Simulation summary

amorphous 57.5Ta2O5·42.5SiO2 was studied in r²SCAN+rVV10 (remark: a learned potential made the glass; this method failed its lab check; its conductivities tend to be low), where its Allen-Feldman thermal conductivity at 300 K equals 0.587 W/(m K) and its thermal diffusivity D at T = 300 K equals 0.302 mm²/s. Carbon at an interstitial site in a-Zr33.33O66.67 (at.%) (mean over sites) was studied in hybrid DFT (HSE06) (remark: this method failed its lab check; a learned potential made the glass), where its ε(2+/4-) − E_v equals 3.80 eV and its E_c − ε(2+/4-) equals 1.41 eV. Within hybrid DFT (HSE06), N vacancy in amorphous AlN (mean over sites) (remark: this method missed its lab check in oxides; a learned potential made the glass; often inside a band) is found to have an E_vert(+2→+3) referenced to the valence band maximum of -0.20 eV, an E_C − E_t, vertical transition +2 → +3 of 3.72 eV, an E_vert(+1→+2) referenced to the valence band maximum of -0.14 eV and an E_C − E_t, vertical transition +1 → +2 of 3.66 eV. Within r²SCAN+rVV10, amorphous 49.6Ta2O5·21.4Bi2O3·15.4ZnO·13.7TiO2 (remark: a learned potential made the glass; this method failed its lab check; its conductivities tend to be low) is found to have an Allen-Feldman thermal conductivity at 300 K of 0.610 W/(m K) and a thermal diffusivity D at T = 300 K of 0.275 mm²/s.